First-principles data

Crystal & Space group & System & Method & Remark & Result \\
\hline
PF dissociation (PF* → F* + P*) on NiSi(010), Ni/Si-terminated, b < a < c & - & - & rev-vdW-DF2 & - & r(F···P) of the scissile bond in the transition structure 1.76 angstrom; imaginary frequency of the transition state (magnitude, rigid slab) 115 cm⁻¹; Q$_{ads}$^TS (Bader, net) -0.67 e; ΔE$_{ZPE}$‡ for the forward reaction -0.03 eV \\
reaction [Bi(NH$_{2}$OH)(H$_{2}$O)$_{7}$]³⁺ + NH$_{2}$OH ⇌ [Bi(NH$_{2}$OH)$_{2}$(H$_{2}$O)$_{6}$]³⁺ + H$_{2}$O in aqueous solution & - & ligand, in any protonation state: hydroxylamine & r2SCAN-D4/SMD//B3LYP-D4 with no outer waters & the same calculation in ωB97M-V/SMD missed its lab check; the method's mean absolute error on like measurements is 10.1 log units & binding constant expressed as log10 K at 25 °C 3.6 \\
baddeleyite-type hafnium oxide & - & $\mathrm{V_{O}}$-$\mathrm{V_{O}}$ associate, on the O site with 4 Hf neighbours at a mean 2.20 Å and the O site with 3 Hf neighbours at a mean 2.08 Å, net spin 1 μB at charge +1 and 0 μB at charge 0 & DFT-r2SCAN & such energies were too low in their lab check & vertical emission energy for recombination of a conduction band electron with the defect in charge state +1 0.48 eV; vertical photoionization energy for electron emission from charge state 0 1.93 eV \\
hydroxylated In$_{2}$O$_{3}$ (bixbyite) (111), 3.4 bridging OH/nm^2 & - & reaction O-H* + InMe2(dmp) → O-InMe2* + NMe2Pr (first ligand exchange; dmp = 3-dimethylaminopropyl), 1.78 nm² cell & r2SCAN+rVV10 & - & difference in zero-point energy between the transition state and the adsorbed state -0.09 eV; ΔZPE of the transition state relative to the separated reactants -0.10 eV; ZPE correction to the reaction energy, separated reactants → separated products 0.03 eV \\
(V_O + F) complex near the SiO$_{2}$/Si$_{0.75}$Ge$_{0.25}$(110) interface with Si$_{0.75}$Ge$_{0.25}$ coherently strained to Si & - & 0.3 Å into the amorphous SiO2 from interface 1 & HISS & one site in one model; includes a wider rearrangement of the stack; not checked against measurements & binding energy with respect to atomic F (positive = exothermic binding), q = -1 → -1 5.77 eV \\
wurtzite aluminum nitride & - & $\mathrm{C_{N}}$-$\mathrm{Ca_{Al}}$ associate, charge +1, spin 1/2, about Cs symmetry, nucleus: Ca with 3 N at 2.17 to 2.23 Å and 1 C at 2.31 Å, part of the defect, 2.23 Å from the atom with the most spin & DFT-HSE06 & this charge is never the stable one; rough, as it's sensitive to the k-mesh; the isotropic part lacks core polarization & ⁴³Ca Fermi contact coupling -15.9 MHz; anisotropic ⁴³Ca hyperfine constant b (A∥ = a + 2b) -7.01 MHz \\
Al2La & Fd-3m & interstitial C next to a vacancy of Al & PBEsol + defect scattering theory & not checked against measurements; probably only metastable against splitting into two defects & dρ_0/dc (c → 0) 44.0 μΩ cm per at.% \\
amorphous phase of In-Ga-Zn-O with 1:1:2 cation stoichiometry & - & interstitial H (charge -1) & DFT-r2SCAN & not checked against measurements; a learned potential made the glass; with the core hole its sign may differ; some sites include a lasting rearrangement of the glass; most sites probably have a lower form & O 1s initial-state core-level shift, 1σ across 33 sites, per-site mean over O within 4 Å of the defect, relative to the same atoms without the defect 0.11 eV \\